Calculated properties

- PtNiCuZn (Pmm2), (110) surface, 4.3 Å film: PBE average nearest-neighbor distance 2.564 Å, slab thickness d between the centres of the outermost atoms 2.507 Å, minimum distance between any two atoms 2.492 Å
- GeTiO3, Al substituting for Ge in a sheet, 1 in 6: HSE03 (remark: doubtful) EA 4.42 eV
- TaRuNiAl (P4mm): PET-OMat-S (machine-learned potential) bulk elastic modulus 192 GPa
- WMo3 (Immm), (010) surface, 8.9 Å film: PBEsol density of states N(E) averaged over approximately EF ± 0.2 eV 0.884 states/eV per atom